Simulation summary

According to HSE06, HgMg3S4 [P-43m] has a high-frequency dielectric constant of 4.48, a refractive index (RI) of 2.12, a birefringence of 0.000, a sub-bandgap reflectance of 0.128 and an electronic polarizability of 24.0 Å³ per formula unit.

At the HSE06 level, KCu2S2O10H2 [C2/m] shows a high-frequency dielectric constant of 3.28, a refractive index (RI) of 1.81, a birefringence of 0.262, a sub-bandgap reflectance of 0.083 and an electronic polarizability of 20.0 Å³ per formula unit.

According to HSE06, Sc3VO7 [C2221] has a high-frequency dielectric constant of 5.09, a refractive index (RI) of 2.26, a birefringence of 0.056, a sub-bandgap reflectance of 0.149 and an electronic polarizability of 16.5 Å³ per formula unit.

According to HSE06, In2BP3O12 [P63/m] has a high-frequency dielectric constant of 2.65, a refractive index (RI) of 1.63, a birefringence of 0.014, a sub-bandgap reflectance of 0.057 and an electronic polarizability of 19.3 Å³ per formula unit.

According to r2SCAN+U and HSE06, SnAl2FeO6 [P1] has a high-frequency dielectric constant of 3.69, a lattice contribution to the static dielectric constant of 8.29, a refractive index (RI) of 1.92, a birefringence of 0.059, a sub-bandgap reflectance of 0.099 and an electronic polarizability of 11.2 Å³ per formula unit.

According to HSE06, aragonite-type barium carbonate has a high-frequency dielectric constant of 2.62, a refractive index (RI) of 1.62, a birefringence of 0.146, a sub-bandgap reflectance of 0.056 and an electronic polarizability of 6.38 Å³ per formula unit. Experiment gives it a refractive index of 1.6 (witherite, powder, pigment, direction-averaged) and a size of the birefringence of 0.148 (witherite, at 589 nm, gamma minus alpha).

At the r2SCAN level, Hf2ZrGeO8 [I-42m] shows a high-frequency dielectric constant of 4.61, a lattice contribution to the static dielectric constant of 18.6, a refractive index (RI) of 2.15, a birefringence of 0.072, a sub-bandgap reflectance of 0.133 and an electronic polarizability of 17.0 Å³ per formula unit.

According to r2SCAN and HSE06, KGd(CO3)F2 [Fddd] has a high-frequency dielectric constant of 2.54, a lattice contribution to the static dielectric constant of 5.52, a refractive index (RI) of 1.59, a birefringence of 0.106, a sub-bandgap reflectance of 0.052 and an electronic polarizability of 8.61 Å³ per formula unit.